DFT results

Formula & Space group & Case & Functional & Remark & Relaxation energy (charge +1, from the geometry of charge 0) [eV] & Huang Rhys factor (charge +1, from the geometry of charge 0) & Effective phonon energy (charge +1, along the +1/0 configuration coordinate) [meV] & Relaxation energy (charge 0, from the geometry of charge +1) [eV] & Huang Rhys factor (charge 0, from the geometry of charge +1) & Effective phonon energy (charge 0, along the +1/0 configuration coordinate) [meV] \\
\hline
monoclinic HfO2 & P21/c & Re on Hf's site, net spin 2 μB at charge +1 and 3 μB at charge 0 & DD-r²SCAN & a lower electronic state was found; such values missed their lab check & 1.49 & 40 & 33 & 1.72 & 62 & 25 \\